First-principles data

| formula | space group | case | method | remark | result | measured |
|---|---|---|---|---|---|---|
| Pb6SSe5 | P2/m | - | DFT (PBE) | - | cell length a 7.571 Å; lattice constant b 4.372 Å; c lattice constant 10.71 Å; density 7.824 g/cm3; average nearest-neighbor distance 3.074 Å; conventional-cell β 90.01 ° | - |
| MoIr | R-3m | +1.5% isotropic strain within the (0001) plane | PBE+SOC | - | DOS near EF (about ±0.2 eV) 0.816 states/eV per atom; mean Fermi velocity ⟨vF⟩ 5.939 10⁵ m/s | - |
| VTaTiC3 | P3m1 | - | SevenNet-l3i5 (machine-learned potential) | without LO-TO splitting | highest Γ-point phonon frequency 663 cm^-1 | - |
| Sn4Ge5C | R3m | - | DFT (PBEsol) | - | DOS near EF (about ±0.2 eV) 0.201 states/eV per atom | - |
| face-centered cubic Rh | - | - | DFT (PBE) | - | bulk elastic modulus 259 GPa | bulk modulus 271.96 GPa |
| W2S3Se | P-6m2 | ordering with P-6m2 symmetry, 15% of pairs unlike | rev-vdW-DF2 | - | density 8.052 g/cm3; average nearest-neighbor distance 2.448 Å; cell length a 3.203 Å; c lattice constant 25.21 Å | - |
| Li2TaNbO6 | R-3 | +2.4% isotropic strain within the (0001) plane | MACE-MPA-0 (machine-learned potential) | - | E_strain 9.384 meV per atom; mean biaxial stress (tension positive) 5.465 GPa | - |
| ZrO2 | P42/nmc | - | GW (G0W0 from PBE) | - | calculated VBM–CBM gap 5.54 eV | band gap 5.8 eV (tetragonal) |
| Fe4Co | R-3m | -3.6% isotropic strain within the (0001) plane | PW91 | doubtful | DOS near EF (about ±0.2 eV) 1.503 states/eV per atom | - |
| AlB3N4 | Pm | -2% uniaxial strain along [100] | rev-vdW-DF2 | - | conduction-band effective mass 0.60 mₑ | - |
| CoPt2Ni | Pmmm | -4.5% biaxial strain in the (001) plane | EAM (force field) | - | E_strain 44.05 meV per atom; mean biaxial stress (tension positive) -11.94 GPa | - |
| LiAgF4 | P21/c | +1.5% axial strain in the [100] direction | DFT (PBEsol) | - | average volume per atom 13.4 Å3/atom | - |